DFT results

Zn+Si co-substituted AlN in the zinc blende structure (cation site fractions: Zn 8.33%, Si 8.33%), stress-free, one quasi-random Al40Zn4Si4N48 cell | HSE06 on r²SCAN+rVV10 geometries (remark: this method missed its lab check) | calculated energy band gap (counting any defect levels): 3.40 eV
antipolar orthorhombic (Pbca) HfO2 doped with 6.25 cat.% Ni, charge-compensated by oxygen vacancies on 3.12% of the O sites, stress-free, one quasi-random Hf30Ni2O62 cell | HSE06 on r²SCAN+rVV10 geometries (remark: not checked against measurements) | calculated energy band gap (counting any defect levels): 4.43 eV
rutile TiO2 supercell (8 formula units) with 1 Nd and 1 Ta substituting for Ti atoms, lowest arrangement found, stress-free, space group P1 | r²SCAN+rVV10 (remark: not checked against measurements; functionals give different forms of the rutile cell; 4f levels left out) | calculated energy band gap: 2.51 eV
rutile cell of 8 TiO2 formula units in which silicon replaces 1 of the titanium atoms, (001) film at 0% biaxial strain, space group C2/m | DD-PBE0 on r²SCAN+rVV10 geometries (remark: not checked against measurements) | calculated energy band gap: 3.14 eV
wurtzite-structure AlN with 33.3% of its cation sites occupied by Sc, (0001) film at +1% biaxial strain, one quasi-random Al32Sc16N48 cell | DFT-LDA (remark: the same calculation in HSE06 missed its lab check) | calculated energy band gap (counting any defect levels): 2.84 eV
rutile cell of 8 TiO2 formula units in which zirconium replaces 1 of the titanium atoms, (110) film at +2% biaxial strain, space group Cm | DFT-LDA (remark: not checked against measurements; for one orientation of the dopants; its symmetry isn't settled) | calculated energy band gap: 1.99 eV
zinc blende ZnO with Be on 4.17% of the cation sites, stress-free, one quasi-random Zn46Be2O48 cell | r²SCAN (remark: the same calculation in HSE06 missed its lab check) | calculated energy band gap (counting any defect levels): 1.29 eV
4-layer MoSe2 with AbA CaC AcA CaC stacking, sites lettered from the bottom, anions in capitals | HSE06 on r²SCAN+rVV10 geometries (remark: not checked against measurements) | calculated energy band gap: 1.53 eV
gadolinium–silicon co-doped tetragonal ZrO2 (P42/nmc), on 6.25% and 3.12% of cation sites respectively, with 1.56% of O sites vacant as compensation, stress-free, one quasi-random Zr29Gd2SiO63 cell | HSE06 on r²SCAN+rVV10 geometries (remark: not checked against measurements; 4f levels left out) | calculated energy band gap (counting any defect levels): 5.66 eV
rutile TiO2 with 1 Ta for Ti and 1 N for O in 8 formula units, lowest arrangement found, stress-free, space group Cm | HSE06 on r²SCAN+rVV10 geometries (remark: not checked against measurements) | calculated energy band gap: 3.19 eV
vacancy-compensated Er-doped Pca2₁ Hf0.5Zr0.5O2, Er on 6.25% of cation sites and vacancies on 1.56% of O sites, (111) film at -2% biaxial strain, one quasi-random Hf15Zr15Er2O63 cell | DFT-LDA (remark: not checked against measurements; 4f levels left out) | calculated energy band gap (counting any defect levels): 3.31 eV
tetragonal (P42/nmc) Hf0.5Zr0.5O2 with uncompensated O vacancies on 1.56% of the O sites, clamped to the polar phase's (111) plane at +2% biaxial strain, in its own lowest orientation, one quasi-random Hf16Zr16O63 cell | r²SCAN+rVV10 (remark: not checked against measurements; the tetragonal cell is distorted, and is tetragonal only on average) | calculated energy band gap (counting any defect levels): 1.55 eV